Calculated properties

- sinoite (Si2N2O), C atom occupying a N lattice site paired with a B atom occupying a Si lattice site (C_N–B_Si), charge -1, spin 1/2, about C1 symmetry, nucleus: O with 2 Si at 1.62 to 1.64 Å, 2.8 Å from the atom with the most spin: HSE06 hybrid DFT principal component of A(¹⁷O) with the smallest absolute value -18.6 MHz, ¹⁷O principal hyperfine coupling constant (middle by magnitude) -18.7 MHz, ¹⁷O A-tensor eigenvalue of largest magnitude -27.0 MHz, core-polarization contribution to the ¹⁷O isotropic hyperfine coupling constant 1.72 MHz